[BSE on r²SCAN] C1 O3 Ru1 (space group R-3c, no. 167): O K-edge XLD = 2.03 Mb, BSE core-exciton binding energy of the first O K-edge peak = 0.5 eV